Calculated properties

r2SCAN meta-GGA gives Sc2NiAg (P4/mmm) an interband ε2 (0.5 eV) of 29, an interband ε2 (0.75 eV) of 18, an interband ε2 (1 eV) of 14, an interband ε2 (1.25 eV) of 8.4, an interband ε2 (1.5 eV) of 7.5 and an interband ε2 (2 eV) of 6.4.

r2SCAN meta-GGA predicts that Hf2ZrNbO (P4/mmm) has an interband ε2 (0.5 eV) of 35, an interband ε2 (0.75 eV) of 38, an interband ε2 (1 eV) of 42, an interband ε2 (1.25 eV) of 43, an interband ε2 (1.5 eV) of 32 and an interband ε2 (2 eV) of 23.

r2SCAN meta-GGA gives PrCu4Al8 (I4/mmm) an interband ε2 (0.5 eV) of 85, an interband ε2 (0.75 eV) of 75, an interband ε2 (1 eV) of 47, an interband ε2 (1.25 eV) of 46, an interband ε2 (1.5 eV) of 36 and an interband ε2 (2 eV) of 31.

r2SCAN meta-GGA predicts that Nb3InC (Cmcm) has an interband ε2 (3 eV) of 17 and an interband ε2 (5 eV) of 9.4.

r2SCAN meta-GGA gives Sc2HfPt3 (Immm) an interband ε2 (0.5 eV) of 45, an interband ε2 (0.75 eV) of 36, an interband ε2 (1 eV) of 31, an interband ε2 (1.25 eV) of 22, an interband ε2 (1.5 eV) of 22 and an interband ε2 (2 eV) of 20.

r2SCAN meta-GGA predicts that MgRh2P2 (I4/mmm) has an interband ε2 (0.5 eV) of 47, an interband ε2 (0.75 eV) of 36, an interband ε2 (1 eV) of 28, an interband ε2 (1.25 eV) of 23, an interband ε2 (1.5 eV) of 24 and an interband ε2 (2 eV) of 16.

r2SCAN meta-GGA gives Y2MgAl3 (P63/mmc) an interband ε2 (0.5 eV) of 48, an interband ε2 (0.75 eV) of 42, an interband ε2 (1 eV) of 28, an interband ε2 (1.25 eV) of 22, an interband ε2 (1.5 eV) of 24 and an interband ε2 (2 eV) of 24.

r2SCAN meta-GGA gives Ti3PdZn2 (P4mm) an interband ε2 (0.5 eV) of 43, an interband ε2 (0.75 eV) of 33, an interband ε2 (1 eV) of 36, an interband ε2 (1.25 eV) of 31, an interband ε2 (1.5 eV) of 27 and an interband ε2 (2 eV) of 26.

r2SCAN meta-GGA predicts that ZrPt4Zn3 (Pmma) has an interband ε2 (0.5 eV) of 30, an interband ε2 (0.75 eV) of 34, an interband ε2 (1 eV) of 38, an interband ε2 (1.25 eV) of 46, an interband ε2 (1.5 eV) of 33 and an interband ε2 (2 eV) of 19.

r2SCAN meta-GGA gives TiVPd (P4/nmm) an interband ε2 (0.5 eV) of 63, an interband ε2 (0.75 eV) of 48, an interband ε2 (1 eV) of 42, an interband ε2 (1.25 eV) of 34, an interband ε2 (1.5 eV) of 26 and an interband ε2 (2 eV) of 26.

r2SCAN meta-GGA gives YCu8Zn3 (P3m1) an interband ε2 (0.5 eV) of 171, an interband ε2 (0.75 eV) of 69, an interband ε2 (1 eV) of 48, an interband ε2 (1.25 eV) of 35, an interband ε2 (1.5 eV) of 25 and an interband ε2 (2 eV) of 14.

r2SCAN meta-GGA predicts that CaZn2 (Imma) has an interband ε2 (3 eV) of 8.0 and an interband ε2 (5 eV) of 4.0.

r2SCAN meta-GGA gives Mg5Ir2Cu (Pbam) an interband ε2 (3 eV) of 10 and an interband ε2 (5 eV) of 4.3.

r2SCAN meta-GGA predicts that SrPt2Sb2 (C2/m) has an interband ε2 (0.5 eV) of 30, an interband ε2 (0.75 eV) of 19, an interband ε2 (1 eV) of 12, an interband ε2 (1.25 eV) of 15, an interband ε2 (1.5 eV) of 16 and an interband ε2 (2 eV) of 17.

r2SCAN meta-GGA gives MnCo2InC (P4/mmm) an interband ε2 (3 eV) of 12 and an interband ε2 (5 eV) of 11.

r2SCAN meta-GGA gives Ti2NiRu (P4/mmm) an interband ε2 (3 eV) of 28 and an interband ε2 (5 eV) of 14.

r2SCAN meta-GGA predicts that Pd8Au2Al (C2/m) has an interband ε2 (3 eV) of 11 and an interband ε2 (5 eV) of 5.1.

r2SCAN meta-GGA gives BaAg2In2 (C2/c) an interband ε2 (0.5 eV) of 77, an interband ε2 (0.75 eV) of 55, an interband ε2 (1 eV) of 37, an interband ε2 (1.25 eV) of 24, an interband ε2 (1.5 eV) of 17 and an interband ε2 (2 eV) of 13.

r2SCAN meta-GGA gives LiMg4PdAu2 (R-3m) an interband ε2 (3 eV) of 8.1 and an interband ε2 (5 eV) of 4.2.

r2SCAN meta-GGA gives NaCl-type tin monosulfide an interband ε2 (0.5 eV) of 16, an interband ε2 (0.75 eV) of 13, an interband ε2 (1 eV) of 13, an interband ε2 (1.25 eV) of 16, an interband ε2 (1.5 eV) of 19 and an interband ε2 (2 eV) of 25.

r2SCAN+rVV10 predicts that CaLa2ZnN (P4/mmm) has an interband ε2 (3 eV) of 6.1 and an interband ε2 (5 eV) of 6.2.

r2SCAN meta-GGA predicts that FeIr4Zn2Ge (P4/mmm) has an interband ε2 (3 eV) of 20 and an interband ε2 (5 eV) of 7.7.

r2SCAN meta-GGA gives ThSn2 (Cmcm) an interband ε2 (0.5 eV) of 64, an interband ε2 (0.75 eV) of 49, an interband ε2 (1 eV) of 42, an interband ε2 (1.25 eV) of 35, an interband ε2 (1.5 eV) of 25 and an interband ε2 (2 eV) of 21.

r2SCAN meta-GGA gives ScHf2Rh2 (Cmcm) an interband ε2 (0.5 eV) of 79, an interband ε2 (0.75 eV) of 59, an interband ε2 (1 eV) of 45, an interband ε2 (1.25 eV) of 33, an interband ε2 (1.5 eV) of 23 and an interband ε2 (2 eV) of 15.

r2SCAN meta-GGA gives Y2Rh6B (Fm-3m) an interband ε2 (3 eV) of 12 and an interband ε2 (5 eV) of 11.

r2SCAN+rVV10 predicts that La3ZnN (Pnma) has an interband ε2 (0.5 eV) of 49, an interband ε2 (0.75 eV) of 42, an interband ε2 (1 eV) of 34, an interband ε2 (1.25 eV) of 28, an interband ε2 (1.5 eV) of 21 and an interband ε2 (2 eV) of 19.

r2SCAN meta-GGA gives ScNi4Sn6 (I-42m) an interband ε2 (0.5 eV) of 88, an interband ε2 (0.75 eV) of 46, an interband ε2 (1 eV) of 28, an interband ε2 (1.25 eV) of 19, an interband ε2 (1.5 eV) of 16 and an interband ε2 (2 eV) of 26.

r2SCAN meta-GGA predicts that Ni2SnBi (Pmmn) has an interband ε2 (3 eV) of 18 and an interband ε2 (5 eV) of 6.6.

r2SCAN meta-GGA predicts that SrAgIn (Pnma) has an interband ε2 (3 eV) of 7.1 and an interband ε2 (5 eV) of 3.0.

r2SCAN meta-GGA gives Y2In (P63/mmc) an interband ε2 (0.5 eV) of 22, an interband ε2 (0.75 eV) of 19, an interband ε2 (1 eV) of 27, an interband ε2 (1.25 eV) of 29, an interband ε2 (1.5 eV) of 22 and an interband ε2 (2 eV) of 15.

r2SCAN+rVV10 predicts that La4GeTe2Se (P2/m) has an interband ε2 (0.5 eV) of 17, an interband ε2 (0.75 eV) of 7.8, an interband ε2 (1 eV) of 3.6, an interband ε2 (1.25 eV) of 3.0, an interband ε2 (1.5 eV) of 5.3 and an interband ε2 (2 eV) of 5.9.

r2SCAN meta-GGA predicts that TaNb8 (I4/mmm) has an interband ε2 (0.5 eV) of 15, an interband ε2 (0.75 eV) of 7.0, an interband ε2 (1 eV) of 7.7, an interband ε2 (1.25 eV) of 10, an interband ε2 (1.5 eV) of 13 and an interband ε2 (2 eV) of 16.